Crystal & Space group & Case & Functional & Remark & Ea of the net-transport (non-tracer) diffusivity of Lu along a at 300 °C [eV] & log₁₀ of the a-axis Lu diffusivity for net mass transport (not the tracer diffusivity) in cm²/s at 100 °C & log₁₀ of the a-axis Lu diffusivity for net mass transport (not the tracer diffusivity) in cm²/s at 300 °C & log₁₀ of the a-axis Lu diffusivity for net mass transport (not the tracer diffusivity) in cm²/s at 400 °C \\
\hline
LuSi & Cmcm & 0.2 at.% excess Si & RPBE + transition-state theory with r²SCAN vibrations & the same calculation in r2SCAN missed its lab check on diffusion in compounds; a lower path may exist & 1.97 & -32.3 & -23.0 & -20.4 \\